DFT results

formula	space group	theory	remark	result
Ag2CuAuF6	P-1, #2	r²SCAN	-	n-type DOS effective mass 5.2 m0; effective density of states in the conduction band at 300 K 3e+20 per cm³; separation between the lowest conduction band and the next one of the same spin 0.43 eV; mh* 5.7 m0; effective hole mass for density of states calculations 5.8 m0; VB effective density of states at 300 K 3.5e+20 per cm³
lacunar spinel AlV4S8	F-43m, #216	r²SCAN	-	B/G 1.66; longitudinal wave velocity 6.44 km s⁻¹; S-wave velocity VS 3.73 km s⁻¹; average sound velocity 4.14 km s⁻¹; characteristic Debye temperature Θ 474 K; minimal lattice thermal conductivity (k_min) 1.1 W m⁻¹ K⁻¹
Rb2TeCl4F2	C2/m, #12	r2SCAN+rVV10	-	ΔE(VB1–VB2) 1.05 eV
RhPtP	Pcca	r²SCAN	-	formation enthalpy -0.59 eV per atom
Y2Pt4GaAl	P-3m1, #164	r²SCAN	-	shear modulus 48.6 GPa; Young's modulus (Y) 131 GPa; Poisson's ratio 0.34; density 11.7 g/cm³; inverse volume compressibility 138 GPa; universal elastic anisotropy index 0.20
LuNi	Pnma, #62	r²SCAN	-	Lu-site Vzz -11.5 ×10²¹ V/m²; quadrupole asymmetry parameter for lutetium 0.46; size of the Lu NMR quadrupolar coupling CQ 970 MHz; highest ν_NQR(Lu) 203 MHz; Ni-site Vzz 2.88 ×10²¹ V/m²; quadrupole asymmetry parameter for nickel 0.72
Sr2ZnSnO5	Cmc2_1, #36	r²SCAN	-	average partial charge on strontium by Bader partitioning 1.59 e; average partial charge on zinc by Bader partitioning 1.23 e; average partial charge on tin by Bader partitioning 2.43 e; average partial charge on oxygen by Bader partitioning -1.37 e
Ti4NbRu	C2/m, #12	r²SCAN	-	Nb-site Vzz -3.81 ×10²¹ V/m²; quadrupole asymmetry parameter for niobium 0.98; size of the Nb NMR quadrupolar coupling CQ 29.5 MHz; highest ν_NQR(Nb) 4.51 MHz; Ru-site Vzz 5.06 ×10²¹ V/m²; quadrupole asymmetry parameter for ruthenium 0.57
NaAlNpO5	C2/c, #15	r2SCAN+U	-	volume 13.9 Å3/atom
Zr4Si3Sb5	P-4m2	r²SCAN	metallic, and in good metals electrons carry most of the heat	B/G 1.36; longitudinal wave velocity 5.52 km s⁻¹; S-wave velocity VS 3.36 km s⁻¹; average sound velocity 3.72 km s⁻¹; characteristic Debye temperature Θ 399 K; minimal lattice thermal conductivity (k_min) 0.89 W m⁻¹ K⁻¹
BiSc2RuO8	Cmmm, #65	r²SCAN	-	first-order pressure coefficient of the electronic gap 0.2 meV/GPa; computed hydrostatic deformation potential of the gap (dE_g/dlnV) -0.03 eV; computed change in the smallest direct energy gap per unit volumetric strain -0.07 eV; fractional change in magnetic moment per fractional change in volume 0.79; inverse volume compressibility 175 GPa
La2AuAl3	Fmmm	r²SCAN	-	average atomic basin volume of lanthanum from Bader analysis 23.8 Å³; average atomic basin volume of gold from Bader analysis 34.0 Å³; average atomic basin volume of aluminum from Bader analysis 22.6 Å³
CaAgCl4	I41md	r2SCAN+rVV10	-	saturation magnetic polarisation Js 0.074 T
Y4Co	Fdd2, #43	r²SCAN	-	Co magnetic moment -0.13 μB
Zr6SnBi	Amm2, #38	r²SCAN	-	C11 191 GPa; C12 79.3 GPa; C13 59.4 GPa; C22 138 GPa; C23 74.6 GPa; C33 184 GPa
MgAg3ZnAl	Cmcm	r²SCAN	-	shortest Ag–Zn bond length 2.73 Å; shortest Ag–Al bond length 2.75 Å; shortest Mg–Ag bond length 2.86 Å